compound & system & method & remark & result \\
\hline
monolayer of WS2 & one impact of a neutral 5 eV Cl atom, incident along the normal, aimed at a point 0.1 Å from the highest W atom, on a line that passes 1.77 Å from S at the top and 1.80 Å from S at the top, slab at 0 K, at the moment of the greatest force on the projectile & r2SCAN molecular dynamics & one trajectory, not a mean & force F exerted on the projectile 8.3 eV/Å; distance from the impinging particle to its closest sulfur neighbor 2.15 Å; depth z of the projectile (z = 0 at the topmost host atom, z > 0 below) -1.25 Å; projectile's kinetic energy 1.02 eV \\
free sheet of graphene & one impact of a neutral 15 eV Ar atom, incident along the normal, aimed at a point 0.1 Å from the highest C atom, on a line that passes 0.10 Å from C at the top and 1.36 Å from C at the top, slab at 0 K, at the moment of the greatest force on the projectile & r2SCAN molecular dynamics & one trajectory, not a mean & force F exerted on the projectile 18.1 eV/Å; distance from the impinging particle to its closest carbon neighbor 1.79 Å; depth z of the projectile (z = 0 at the topmost host atom, z > 0 below) -1.40 Å; projectile's kinetic energy 3.23 eV \\
ML MoS$_2$ & one impact of a neutral 25 eV N atom, incident along the normal, on a line that passes 1.44 Å from S at the top and 1.89 Å from S at the top, slab at 0 K, at the moment of the greatest force on the projectile & r2SCAN molecular dynamics & one trajectory, not a mean & force F exerted on the projectile 14.8 eV/Å; distance from the impinging particle to its closest molybdenum neighbor 1.59 Å; depth z of the projectile (z = 0 at the topmost host atom, z > 0 below) 1.16 Å; projectile's kinetic energy 20.37 eV \\
GaN(0001), with three Cl for every four top Ga atoms & one impact of a neutral 15 eV Ar atom, incident along the normal, aimed at a point 0.1 Å from the highest Ga atom, on a line that passes 1.78 Å from Cl 1.8 Å above the top and 1.85 Å from Cl 1.8 Å above the top, slab at 0 K, at the moment of the greatest force on the projectile & r2SCAN molecular dynamics & one trajectory, not a mean & force F exerted on the projectile 10.9 eV/Å; distance from the impinging particle to its closest chlorine neighbor 2.15 Å; depth z of the projectile (z = 0 at the topmost host atom, z > 0 below) -2.72 Å; projectile's kinetic energy 8.18 eV \\
Cl-terminated Si(100)-(2×1) (one Cl per dimer atom) & one impact of a neutral 5 eV F atom, incident along the normal, on a line that passes 1.91 Å from Si 1.2 Å below the top and 0.14 Å from Si 2.5 Å below the top, slab at 0 K, at the moment of the greatest force on the projectile & r2SCAN molecular dynamics & one trajectory, not a mean & force F exerted on the projectile 20.6 eV/Å; distance from the impinging particle to its closest silicon neighbor 1.37 Å; depth z of the projectile (z = 0 at the topmost host atom, z > 0 below) 1.19 Å \\
rearranged amorphous Si$_3$N$_4$ with F and NH & one impact of a neutral 50 eV Ar atom, incident at 75° from the normal, on a line that passes 1.95 Å from F 0.4 Å below the top and 1.99 Å from H 0.7 Å above the top, slab at 0 K, at the moment of the greatest force on the projectile & r2SCAN molecular dynamics & one trajectory, not a mean; a learned potential made the glass & force F exerted on the projectile 21.4 eV/Å; distance from the impinging particle to its closest fluorine neighbor 1.64 Å; depth z of the projectile (z = 0 at the topmost host atom, z > 0 below) -0.79 Å; projectile's kinetic energy 40.39 eV \\
free monolayer of h-BN & one impact of a neutral 50 eV Ar atom, incident at 75° from the normal, on a line that passes 1.75 Å from N at the top and 1.78 Å from B at the top, slab at 0 K, at the moment of the greatest force on the projectile & r2SCAN molecular dynamics & one trajectory, not a mean & force F exerted on the projectile 9.2 eV/Å; distance from the impinging particle to its closest nitrogen neighbor 2.09 Å; depth z of the projectile (z = 0 at the topmost host atom, z > 0 below) -1.99 Å; projectile's kinetic energy 46.38 eV \\
hydroxylated monoclinic HfO2(-111), with 2.3 terminal OH, 2.3 bridging OH and 2.3 H2O per nm² & one impact of a neutral 50 eV Ar atom, incident along the normal, aimed at a point 0.1 Å from the highest Hf atom, on a line that passes 1.78 Å from O 1.0 Å below the top and 0.10 Å from Hf 2.1 Å below the top, slab at 0 K, at the moment of the greatest force on the projectile & r2SCAN molecular dynamics & the pseudopotentials make the closest collision's repulsion too high; one trajectory, not a mean & force F exerted on the projectile 145.5 eV/Å; distance from the impinging particle to its closest hafnium neighbor 1.38 Å; depth z of the projectile (z = 0 at the topmost host atom, z > 0 below) 0.78 Å \\
uncovered amorphous InGaZnO$_4$ surface & one impact of a neutral 5 eV F atom, incident along the normal, aimed at a point 0.1 Å from the highest In atom, on a line that passes 1.69 Å from O at the top and 0.10 Å from In 1.2 Å below the top, slab at 0 K, at the moment of the greatest force on the projectile & r2SCAN molecular dynamics & one trajectory, not a mean; a learned potential made the glass & force F exerted on the projectile 27.5 eV/Å; distance from the impinging particle to its closest indium neighbor 1.55 Å; depth z of the projectile (z = 0 at the topmost host atom, z > 0 below) -0.36 Å \\
Mo(110)-(2×1)-O, 0.5 ML O in threefold hollow sites & one impact of a neutral 25 eV Ar atom, incident along the normal, on a line that passes 0.97 Å from Mo 0.1 Å below the top and 1.70 Å from Mo at the top, slab at 0 K, at the moment of the greatest force on the projectile & r2SCAN molecular dynamics & one trajectory, not a mean & force F exerted on the projectile 41.8 eV/Å; distance from the impinging particle to its closest molybdenum neighbor 1.64 Å; depth z of the projectile (z = 0 at the topmost host atom, z > 0 below) -1.05 Å; projectile's kinetic energy 7.10 eV \\